A Zn atom (bonded to 3 O; to 5 O without the defect; 3.36 Å from the defect) at interstitial H (charge -1; as H on metal; nearest metals In at 1.8 Å, In at 1.9 Å, Zn at 2.8 Å, Ga at 2.9 Å and Zn at 3.2 Å) in amorphous InGaZnO_x (In/Ga/Zn molar ratio 5/1/3) was studied in LAK on r2SCAN geometries (remark: such values missed their lab check; a learned potential made the glass; usually not the lowest form at this charge), where its quadrupole coupling C_Q of ⁶⁷Zn equals 44.6 MHz.
Within rev-vdW-DF2, Al(CH₃) adsorbed on the Cl-precovered (4.0 nm⁻²), Al/Rh-terminated RhAl(110) surface (A = 1.01 nm²) is found to have a net Bader charge on the adsorbate of 1.26 e, a work function change on adsorption of 0.07 eV and a highest harmonic wavenumber of the adsorbate of 3003 cm-1.
Within PBEsol on HSE06 geometries, Hf-site Sb in ordered Hf₀.₅Zr₀.₅O₂ (space group Pc) (polar orthorhombic phase, Hf and Zr in alternate (001) planes, charge 0, spin 1/2, about C1 symmetry, nucleus: Sb with 6 O at 2.02 to 2.33 Å, part of the defect and with the most spin) (remark: this charge is never the stable one; the isotropic part lacks core polarization; in a test radical the isotropic part was over 25% off the all-electron value) is found to have an isotropic ¹²¹Sb hyperfine coupling a of 13945 MHz and an axial ¹²¹Sb hyperfine coupling b (A∥ = a + 2b) of 62.1 MHz.
Within HISS, In-site Ru in cubic InP (space group F-43m) (total magnetization (μB): 1 for q = 0, 2 for q = -1) (remark: such values missed their lab check) is found to have a relaxation energy (charge 0, from the geometry of charge -1) of 0.23 eV, a Huang Rhys factor (charge 0, from the geometry of charge -1) of 14, an effective phonon energy (charge 0, along the 0/-1 configuration coordinate) of 16 meV, a relaxation energy (charge -1, from the geometry of charge 0) of 0.23 eV, a Huang Rhys factor (charge -1, from the geometry of charge 0) of 13 and an effective phonon energy (charge -1, along the 0/-1 configuration coordinate) of 16 meV.
A C atom (in C2H6N; bonded to 3 H and N; one of 2 alike) of the adsorbed product of the step W(NtBu)2(NMe2)2 → W(NtBu)2(NMe2)* + NMe2* on pristine TiN(100) (coverage 0.86 × 10¹⁴ cm⁻²) was studied in r2SCAN on r2SCAN+rVV10 geometries (remark: the product may have lower forms), where its Bader charge of C (ground state) equals 0.35 e and its range of the initial-state C 1s shifts over the like atoms (highest less lowest) equals 0.25 eV.
non-centrosymmetric orthorhombic Pca21 ZrO₂ co-substituted with N on 1.56% of the anion positions and H on 1.56% of the anion positions (mechanically free, Zr₃₂O₆₂NH cell, monodomain, long axis as 1, polarization as 3, sign of P taken from the fluorite reference) was studied in LDA (remark: not checked against measurements), where its piezoelectric constant d33 equals -2.9 pm/V, its piezoelectric constant d31 equals -0.6 pm/V, its piezoelectric constant d32 equals -3.0 pm/V, its piezoelectric constant d15 equals -1.8 pm/V, its piezoelectric constant d24 equals 8.6 pm/V and its piezoelectric constant d33,f of a clamped film (along c) equals -4.17 pm/V.
Within r2SCAN+rVV10, the reaction La-O + H2 → La-H + H-O of one molecule with one La-O bond in a-La₂Si₂O₇ (at the TS of a representative 2.43 Å La–O bond, attacked La with 8 O neighbours, leaving O with 1 Si and 2 La at 108°, 157° to the bond) (remark: a learned potential made the glass; other bonds change too; the attacked bond doesn't fully break) is found to have a Bader charge of the attacked La of 2.17 e, a Bader charge of the leaving O of -1.51 e, a Bader charge of the molecule's attacking H of -0.53 e and a Bader charge of the transferred H of 0.61 e.
Hf-site Ni in tetragonal HfSiO₄ (space group I4₁/amd) was studied in DD-RSH-CAM (remark: this method missed its lab check), where its highest stable charge equals 2 e.
Within PBEsol on r2SCAN geometries, Ag migration by the vacancy mechanism in TaN (space group P-62m) (on Ta's site, paired with a vacancy of Ta) (remark: the same calculation in r2SCAN missed its lab check; may not be converged with the cell's size) is found to have an activation energy of diffusion at a fixed vacancy concentration of 4.18 eV.
Within HSE06, a H–Mg defect pair (Hᵢ–Mg_Hf) in monoclinic HfO₂ (space group P2₁/c) (total magnetization (μB): 0 for q = +1, 1 for q = 0) (remark: one charge is never the lowest (negative U); one vibration describes it poorly; from an extrapolated curve; such barriers missed their lab check, and real ones can be far lower) is found to have a classical capture barrier from the configuration-coordinate curves (electron capture at charge +1) of 0.00 eV and a Marcus capture barrier (electron capture at charge +1) of 0.02 eV.
Within r2SCAN ΔSCF, vanadium (V, which isn't a vacancy) on Si's site next to interstitial C in 4H-SiC (space group P63mc) (4H polytype, charge -1, on the Si site with 4 C at 1.88 to 1.89 Å and the C site with 4 Si at 1.89 Å, atom: C with 1 C at 1.39 Å and 1 V at 1.63 Å, part of the defect) (remark: such values missed their lab check) is found to have a core-level C 1s binding-energy shift (relative to the mean over C's sites in the perfect crystal) of -1.33 eV, an initial-state part of the C 1s shift (relative to the mean over C's sites in the perfect crystal) of -0.90 eV and a final-state (screening) part of the C 1s shift (relative to the mean over C's sites in the perfect crystal) of -0.43 eV.
A Zn atom (bonded to 3 O; to 4 O without the defect; 1.82 Å from the defect) at an O vacancy holding one H (charge -1; as H on metal; the missing O was bonded to 1 Ga and 3 Zn; nearest metals Zn at 1.6 Å, Zn at 1.8 Å, Ga at 1.9 Å, Zn at 2.0 Å and In at 3.4 Å) in amorphous InGaZnO4 was studied in HSE06 on r2SCAN geometries (remark: such values missed their lab check; a learned potential made the glass; metals trap two of the electrons, and in HSE06 such forms are almost never as stable as charge +1), where its quadrupole coupling C_Q of ⁶⁷Zn equals -16.7 MHz.
Within rev-vdW-DF2, an ordered monolayer of the alcohol C4H10O (R-OH → RO* + H*, R = butyl, H* on a surface anion) on bare tetragonal SrTiO3(001), SrO-ended (grafting density 4.95 molecules/nm², 3 per simulation cell) (remark: this kind of calculation missed its lab check) is found to have a monolayer thickness (from the uncoated surface's top atom to the molecules', not counting H) of 5.9 Å.
An In atom (bonded to 5 O; 3.74 Å from the defect) at an O vacancy (charge +2; the missing O was bonded to 1 In and 2 Ga; nearest metals Ga at 1.7 Å, Ga at 1.8 Å, In at 2.1 Å, Ga at 2.9 Å and Ga at 3.2 Å) in amorphous InGaO_x (In/Ga = 1/1) was studied in HSE06 on r2SCAN geometries (remark: such values missed their lab check, which had only other elements; a learned potential made the glass; includes a lasting rearrangement of the glass; the sign means little, as η is near 1), where its quadrupole coupling C_Q of ¹¹⁵In equals -257 MHz.
Within ωB97M-V/SMD//B3LYP-D4, the second intermediate in the aqueous cleavage of the Ge-Ge bond of Ge(OGeH3)3-GeH3 (a cluster model of germanium under its native oxide) by HF (3 further explicit waters, etchant at 1 mol/L, associative path; at this point: with the bond broken and a new group on the center) is found to have an intrinsic atomic orbital charge on the central Ge of 1.80 e, an intrinsic atomic orbital charge on the leaving Ge of -0.38 e and a Ge-F Wiberg bond order (new bond) of 0.61.
Within r2SCAN+rVV10, the reaction CBr4(g) → CBr3* + Br* (dissociative adsorption; CBr3 goes to the Al atom and Br to the N atom) at two bonded surface atoms (bare Al and bare N) on clean AlN(10-10) surface (simulation cell of area 1.23 nm²) (remark: a much lower form of the product may exist) is found to have a change in the cell's outward dipole (after the step, with any gaseous product gone, from the surface before the step) of -0.03 e Å.
Within PBEsol on HSE06 geometries, a F–Ca defect pair (F_N–Ca_Ga) in hexagonal GaN (charge 0, spin 1/2, about C1 symmetry, nucleus: Ga with 4 N at 1.93 to 1.95 Å, 3.12 Å from the atom with the most spin) (remark: this charge is never the stable one; the isotropic part lacks core polarization) is found to have an isotropic ⁶⁹Ga hyperfine coupling a of 109 MHz and an axial ⁶⁹Ga hyperfine coupling b (A∥ = a + 2b) of 3.82 MHz.
Al-site Na in α-Al₂O₃ (space group R-3c) (charge state -2) was studied in r2SCAN + T-matrix (remark: not checked against measurements; the defect's scattering is probably a little low; a charged defect's resonance can depend on the cell's size), where its lowest resonant phonon-scattering frequency (sharp or broad, from the scattering phase shifts) equals 7.7 THz.
Within RPBE on r2SCAN+rVV10 geometries, a short-circuited Ru(0001)/Hf₀.₅Zr₀.₅O₂(111)/Ru(0001) capacitor with a polar Pca2_1 film (6 cation planes thick, ordered alloy, hcp Ru strained to fit the film, abrupt single-domain model, polarization counted from cubic fluorite, with Mg in place of all the outermost cations and 1 O removed for each outermost cation at its top interface, polarized toward the top interface) (remark: not checked against measurements) is found to have an out-of-plane electric field in the film (negative if it opposes the polarization) of 3.9 MV/cm.
substitutional nitrogen (N_O) near the interface in an amorphous HfO₂-on-InGaZn₄O₇ stack, both layers amorphous (site in the amorphous InGaZn₄O₇ film, 6.5 Å off interface 2, bonds to 1 gallium, 1 indium and 2 zinc) was studied in HISS (remark: one site in one model; a metastable level in HSE06; the glass itself may hold the carrier; includes a wider rearrangement of the stack; not converged with the cell's size; the same calculation in HSE06 missed its lab check), where its transition level above valence band of amorphous InGaZn4O7 (+2/+1) equals 2.62 eV.
The reaction Sn* + 4 F* + 2 HI(g) → Sn vacancy + SnF2I2(g) + 2 HF(g) at a top Sn atom (originally bonded to 5 O and 1 F) on fluorinated rutile SnO2(110), with 9.3 F per nm² (1.29 nm² cell) was studied in HSE06-D3(BJ)//r2SCAN+rVV10 (remark: r2SCAN+rVV10 missed its lab check on which materials etch; sensitive to the slab's thickness), where its overall reaction energy per atom removed equals 4.10 eV.
Within HISS, self-trapped holes (a peroxide at charge +2) in amorphous Ga-Zn oxide (Ga:Zn = 1:1) (averaged over sites at the valence band maximum, Fermi level at the CBM, relative to the defect-free film) (remark: a learned potential made the glass; not checked against measurements, and a related check on crystals missed) is found to have a formation energy (charge +2) of 5.35 eV.
the reaction Ru(hfac)2(CO)2* → Ru(hfac)(CO)2* + hfac* on Ru(0001) precovered with 15.7 Zn per nm² (1.59 nm² cell, hfac: hexafluoroacetylacetonate) was studied in rev-vdW-DF2 (remark: this method missed its lab check on clean surfaces' barriers; DFT didn't follow the whole path), where its activation barrier from the adsorbed reactant equals 1.14 eV and its energy of the transition state relative to the gas-phase reactant equals 0.69 eV.
Within PBEsol ΔSCF on r2SCAN+rVV10 geometries, a surface Mo atom (bonded to 10 Mo, and to Br of the adsorbate; level with the adsorbate-free surface's top heavy atom; one of 9 alike) beside reacted SiBr4 (split into BrSi (on Mo) and 3 × Br (on Mo)) on clean Mo(110) (coverage 0.89 × 10¹⁴ cm⁻²) (remark: its lab check passed, but had no case like this; other products may be lower) is found to have a core-level Mo 3d5/2 binding energy (from the Fermi level, calibrated to one measured line) of 227.73 eV and a core-level Mo 3d5/2 binding-energy shift (relative to the substrate's own line) of -0.16 eV.